First-principles data

compound & space group & system & functional & remark & hole eff. mass (directional harmonic avg.) [mₑ] & measured \\
\hline
orthorhombic ordered Sn0.5Ge0.5S & Pmc2_1 & (1,1) superlattice & rev-vdW-DF2 & - & 0.785 & - \\
wurtzite GaAs & P63mc & - & DFT-PBEsol & - & 0.079 & GaAs (F-43m): hole mass = 0.45 m_e (300 K) \\
tetragonal Fr2PtH2 & I4/mmm & - & DFT-r2SCAN & doubtful & 2.771 & - \\
trigonal ordered Ba0.5Sr0.5At2 & P-3m1 & (1,1) superlattice & r2SCAN+D3(BJ) & - & 0.628 & - \\
orthorhombic ZrSnGe2O8 & Cmmm & (1,1) superlattice & mBJ & - & 1.849 & - \\
monoclinic Ca2ZrPbO6 & C2/m & - & DFT-r2SCAN & doubtful: two programs disagree under PBEsol & 1.533 & - \\
4H-SnS2 & - & - & MVS & doubtful & 1.476 & - \\
tetragonal Cd2SiGeN4 & I-4 & (3,3) superlattice & TM & - & 1.053 & - \\